Calculated properties

clean Si(001)-2x1, rebonded SB-stepped, reaction AsH3(g) → AsH2* + H* (dissociative adsorption) at two neighbouring rebonded atoms at a step's foot (bare Si and bare Si), cell cross-section 4.73 nm² parallel to the surface by transition-state theory on HSE06-D3(BJ)//r2SCAN+rVV10 (remark: r2SCAN+rVV10 missed its lab check on barriers; the steps were kept buckled, though a level form with spins is lower in some methods) → decadic logarithm of the rate per available site in 1/s, from the gas phase over the barrier, at 1 Torr and 800 °C 4.5, decadic logarithm of the rate per available site in 1/s, from the gas phase over the barrier, at 1 Torr and 1000 °C 4.3, log10(k/s⁻¹) from the adsorbed state at 400 °C 11.6, log10(k/s⁻¹) from the adsorbed state at 600 °C 11.7, log10(k/s⁻¹) from the adsorbed state at 800 °C 11.8, log10(k/s⁻¹) from the adsorbed state at 1000 °C 11.9
TMS-capped α-cristobalite SiO2(101) (2.4 OTMS/nm², 2.4 OH/nm²), etch step (*O)Si(CH3)3 + HCl(g) → (*O)SiCl(CH3)2 + CH4(g) (HCl replacing CH3), simulation cell with a 1.63 nm² cross-section parallel to the surface by transition-state theory on rev-vdW-DF2//r2SCAN+rVV10 (remark: r2SCAN+rVV10 missed its lab check on barriers) → log10 of the rate in s⁻¹ at which a free site reacts over the barrier with the gas at 1 Torr, 25 °C -20.6, log10 of the rate in s⁻¹ at which a free site reacts over the barrier with the gas at 1 Torr, 250 °C -10.8, log10 of the rate in s⁻¹ at which a free site reacts over the barrier with the gas at 1 Torr, 600 °C -5.5, log10(k/s⁻¹) from the adsorbed state at 25 °C -17.8, log10(k/s⁻¹) from the adsorbed state at 250 °C -5.0, log10(k/s⁻¹) from the adsorbed state at 600 °C 1.8